DFT results

Q: What does MACE-MPA-0 (machine-learned potential) give for tetragonal AlInIr2Ti2Mg2 in P-4m2 (-0.5% biaxial strain in the (001) plane)?
A: The volume is 16.1 Å³/atom.

Task: estimate the PBEsol result for In3Ga2P2As3 in Imm2.
Answer: volume 24.8 Å³/atom